Crystal & Symmetry & Case & Functional & Remark & Result \\
\hline
the gas-phase reaction CH3NC(CH3)NCO → CH3C(N)NCO + CH3 & - & - & a collision-limit estimate on r²SCAN-D4//PBE0-D3(BJ) with Lindemann falloff & not checked against measurements & log10 of an upper bound on the rate constant in s⁻¹ at 300 °C, in 100 Pa of N₂ -8.9 \\
dehydrated amorphous SiO₂ surface exposing strained silicon atoms and bearing 1.4 free OH groups per square nanometer & - & surface O atom (bonded to H and Si; donating an H bond to O; 2.5 Å below the adsorbate-free surface's top heavy atom) beside reacted CF3COOH (split into C2F3O2 (on Si) and H (on O)), surface concentration Γ = 0.69 nm⁻² & HSE06 ΔSCF on r²SCAN+rVV10 geometries & its lab check passed, but had no case like this; one small patch, and a learned potential made the glass; the surface is metastable, as it has a lower form; other products may be lower & O 1s XPS peak position on a binding-energy scale zeroed at the adsorbate-free surface's vacuum level and calibrated with one measured line 537.86 eV; O 1s BE shift from the substrate signal -0.30 eV \\
cubic C (carbon) & Fd-3m, No. 227 & point defect Cl_{C}, -1 charge state with 2 unpaired e⁻ & HSE & from a small supercell, whose images affect the defect strongly & Cl–C distance to the 2 nearest C neighbors 1.71 Å; force constant k of the Cl–C stretch (2 nearest C atoms) 8.1 eV/Å²; d(Cl–C) for the 3rd–4th nearest C atoms 2.06 Å; Cl–C bond-stretching force constant k (3rd–4th closest C atoms) 10.3 eV/Å² \\
B-ditantalum pentoxide & C2/c, No. 15 & point defect Ca_{Ta} & HSE & a further charge may be stable & q_max (stable charge states) 0.00 e; lowest stable net charge -3 e \\
Ir(111) slab with a p(2×2) array of O adatoms in threefold fcc positions (¼ monolayer) & - & Cl atom (bonded to Hf; one of 2 alike) of intact adsorbed HfCl4, surface concentration Γ = 0.98 nm⁻² & RPBE ΔSCF on r²SCAN+rVV10 geometries & not checked against measurements & chemical shift of the chlorine 2p3/2 binding energy relative to chlorine bonded to hafnium in HfCl₄ vapour, corrected by adding the work function of the adsorbate-free surface -2.51 eV \\
wurtzite gallium mononitride & - & point defect Oᵢ, spin state with total moment 1 μB for defect charge -1 and 0 μB for defect charge -2, metastable form of the defect at charge -1 & HISS & one charge is never the lowest (negative U) & generalised configuration coordinate offset ΔQ between the -1 and -2 charge states 2.99 amu^½ Å; largest shift in atomic position between the relaxed -1 and -2 charge states 0.32 Å \\
Pt(CH₃)* dissociation to Pt(CH₂)* + H* on Si-terminated PtSi(011) (cell axes ordered b < a < c) & - & - & RPBE//rev-vdW-DF2 & the barrier may be too low, as DFT didn't follow the whole path & activation barrier relative to the adsorbed reactant 0.97 eV \\
amorphous HfO₂ slab with an areal density of 6.7 OH per nm² & - & etch step *Hf + *OH + HI(g) → *Hf-I + H2O(g) (HI turning OH into H2O), simulation cell with a 1.19 nm² cross-section parallel to the surface & r²SCAN+rVV10 & not checked against measurements; no saddle was found; one patch of a glass that a learned potential made & energy barrier from the start of the reaction path 0.00 eV; overall energy barrier, desorption included (largest energy rise from any state to any later state) 0.85 eV \\
Ru(0001) with an adatom & - & reaction Ru* + 2 Hacac(g) → Ru(acac)2(g) + H2(g) at the added Ru atom (originally bonded to 3 Ru), 1.57 nm² cell & r²SCAN+rVV10 & not checked against measurements & overall reaction energy, normalised to the number of atoms removed 0.56 eV \\
breaking of the Zr-O bond in a cluster model of ZrO₂, Zr(OH)₃-OZr(OH)₃, on reaction with Cl⁻ in the aqueous phase & - & microsolvated by 3 extra waters, 1 mol/L etchant, metal binds the entering ligand first & LC-ωPBE-D3(BJ)/SMD//B3LYP-D4 & this method missed its lab check; the metal has fewer neighbors than in many solids, so may react far more easily than its film; the metal may hold too few waters; ωB97M-V's barriers on metals are below measured ones; forms with a further bridge, which can be much lower, were left out & Gibbs free energy barrier at 25 °C (largest rise from the reactants or any preceding minimum) 53.2 kJ mol⁻¹; per-bond log10 TST rate (rate in s⁻¹) for 1 M etchant at T = 25 °C 3.5 \\
gaseous Ga(OEt)3 & - & name: triethoxogallium & ωB97M-V without VV10//ωB97X-D3(BJ) & - & dipole moment μ 0.50 D \\
Al(111) + 7.3 I/nm² (adsorbed on the bare surface) & - & simulation cell with a 0.83 nm² cross-section parallel to the surface & r²SCAN+rVV10 & a rebuilt layer, which a real surface needn't reach; from a provisional projection & mean ICOHP of the intact Al–Al back bonds before modification, for surface Al bonded to 1 I of the added atoms -1.95 eV; back-bond strength as mean ICOHP after modification, intact Al–Al bonds of surface Al bonded to 1 added I -1.91 eV \\
the 180° domain wall on (10-10) in wurtzite BeO & - & the zigzag inversion boundary IDB*, at -4% biaxial strain across the polar axis & r²SCAN+rVV10 & this method missed its lab check & lattice expansion perpendicular to the wall plane 1 pm \\
an isolated pair of neutral O and Na atoms & - & lowest electronic state found, relative to the separate atoms & scalar-relativistic Hartree-Fock & not checked against measurements & interaction energy at a separation of 1.3 Å 6.244 eV; interaction energy at a separation of 1.4 Å 3.339 eV; interaction energy at a separation of 1.5 Å 1.519 eV; interaction energy at a separation of 1.6 Å 0.419 eV \\
single Mn atom on free-standing graphene with a four-atom hole made by removing one C and the three atoms bonded to it, whose 6 rim atoms each carry one H & - & - & r²SCAN+rVV10 & this method missed its lab check & E_sheet + E_free atom − E_sheet+atom at the most stable site 1.23 eV; penetration transition-state energy vs. free atom -0.18 eV; energy relative to bulk Mn at its deepest site 2.23 eV; formation energy of the pass-through transition state, referenced to bulk Mn 3.28 eV; energy change from an adatom on the pristine sheet to the most stable site -0.82 eV; energy at the top of the pass-through path measured from the adatom state on the pristine monolayer 0.23 eV \\
isolated neutral Rh–Lu atom pair & - & lowest electronic state obtained, classical binary collision, repulsive part of the potential only, energy in the centre-of-mass frame & scalar-relativistic MP2 & not checked against measurements; less sure, as one determinant describes the pair poorly; far from CCSD(T), as second order isn't enough & diffusion cross section at 100 eV 4.59 Å²; diffusion cross section at 300 eV 3.14 Å² \\